According to r2SCAN, the (0 1 1) face of Hf3MnN in Cmcm has a surface energy per unit area of 2.0 J/m^2. According to r2SCAN, KCo2Se2 in I4/mmm has a computed smallest direct gap of 0.47 eV. According to r2SCAN+U, Na3Ni2O5 in P-1 has a density ρ of 4.47 g/cm³ and an energy relative to competing phases of 23 meV/atom. According to r2SCAN, the (101) surface of HfMnGe in Pnma has a work function Φ of 3.8 eV. According to r2SCAN+U, CoMnV4O12 in C2 has a rigidity modulus of 30 GPa and a Young's modulus of elasticity of 78 GPa. According to r2SCAN+rVV10, the (2 0 -1) face of Th2OsSn in P21/m has a surface energy per unit area of 1.2 J/m^2. According to AMSET (on r2SCAN's bands), CuCd2GaTe4 in I-42m has an electron mobility in the cell of 1315.2 cm2/V·s and a hole mobility in the cell of 67.5 cm2/V·s. At the r2SCAN+rVV10 level, the (10-14) surface of Ca2NBr in R-3m shows an ionization potential (IP) of 3.8 eV. At the r2SCAN level, Fe2Ir in Cmcm shows a formation energy of -0.2 eV/atom. At the HSE06 level, Nb2SbO6F in Imma shows a computed smallest direct gap of 3.36 eV and a computed energy gap including spin-orbit interaction of 3.04 eV. According to r2SCAN, Ta3Nb2B6 in Amm2 has a bulk modulus B0 of 296 GPa. At the r2SCAN level, Fe3Co4 in I4/mmm shows a largest local moment of 3.06 μ_B, a magnetization of 2.35 T, an absolute DOS spin polarization at EF of 26 % and an energy of the lowest non-ferromagnetic order relative to the ferromagnetic state of 93 meV per magnetic atom. According to r2SCAN+rVV10, Cd5Te4S in P3m1 has a density ρ of 5.63 g/cm³, an energy relative to competing phases of 33 meV/atom and an atomization energy per atom of 2.51 eV/atom. At the r2SCAN+rVV10 level, the (001) surface of MnSb2F12 in P-1 shows a surface energy per unit area of 0.1 J/m^2. At the r2SCAN level, the (3 1 2) face of Ti4Ni4Si7 in I4/mmm (spin-restricted) shows a surface energy per unit area of 1.9 J/m^2. At the r2SCAN level, the (10-14) face of yttrium borate in R-3c shows a surface energy per unit area of 0.9 J/m^2.